Simulation summary

At the HSE06 level, α-MnO₄S(001) (terminated by a half-occupied layer of Mn, with O beneath, from the bulk band edges) shows an electron affinity χ of 0.62 eV.
According to HSE06, the (011) surface of Ba3(CO3)Cl4 (Pnma) (ending in 2 Cl over Ba, from the bulk band edges) has an electron affinity χ of 1.13 eV.
At the r2SCAN level, IrLiO₆Sr₃(010) (C2/c) (terminated by 2 Sr, with 2 O beneath, from the bulk band edges) shows an electron affinity χ of 2.11 eV.
According to r2SCAN, H₅Na₃Ni(110) (Cmcm) (H-terminated, with Na beneath, from the bulk band edges) has an electron affinity χ of 3.11 eV.
At the HSE06 level, F₂NiO₄(100) (Pca2₁) (O-terminated, with O and O beneath, from the bulk band edges) shows an electron affinity χ of 4.23 eV.
At the HSE06 level, F₆NaSb(110) (Fm-3m) (terminated by 2 F, with NaSbF₂ beneath, from the bulk band edges) shows an electron affinity χ of 4.02 eV.
According to r2SCAN, ε-In₂S₃(0001) (In-terminated, with 3 S beneath, from the bulk band edges) has an electron affinity χ of 5.89 eV.
At the r²SCAN+rVV10 level, O₃Sn₂Sr(010) (Pcca) (terminated by 2 Sn, with 3 O beneath, from the bulk band edges) shows an electron affinity χ of 3.36 eV.